We ran GGA-PBEsol on neutral O in an interstitial position (Oᵢ) in NaCl-type SnP (32-atom host supercell) and found that its DOS near EF (about ±0.4 eV) is 0.339 states/eV per atom.

When a substitutional Cl impurity at the Se site (Cl_Se) in monoclinic In₂SeS₂ (Cc) (25% Cl substitution) is calculated with GGA-PBEsol, the cell length a is 12.26 Å, the lattice parameter b is 6.981 Å, the c is 7.521 Å, the mean distance between the dopant and its 3 nearest neighbours is 2.853 Å and the per-atom volume change ΔV/V0 is 1.707 %.

When a substitutional Pb impurity (Pb_Al) (site 1 of 2) in dhcp Al (+2% (0001) epitaxial strain, dopant fraction 1/36) is calculated with PBE+D3(BJ), the DOS near EF (about ±0.4 eV) is 0.414 states/eV per atom.

When rhombohedral Li₂TaNbO₆ (R3) is calculated with MACE-MPA-0+D3(BJ) (machine-learned potential), the VRH shear modulus G is 76.27 GPa, the isotropic Young's modulus in the Voigt–Reuss–Hill (VRH) scheme is 188.6 GPa, the mixing energy relative to LiNbO₃ and LiTaO₃ in the R3c structure is -6.311 meV atom⁻¹, the Hill-averaged Poisson ratio is 0.236, the isotropic aggregate VP is 6.076 km/s and the transverse acoustic velocity vT in polycrystalline form is 3.571 km/s.